First-principles data

DFT (r2SCAN) gives a (0001) slab of niobium indium carbide MAX phase (remark: on the Nb side of (0001), next to Nb) an E_ads(dissociated H2O, adjacent fragments, r2SCAN) of -2.70 eV.
r2SCAN+rVV10 gives LaGaF (R-3m) a K0 of 82 GPa.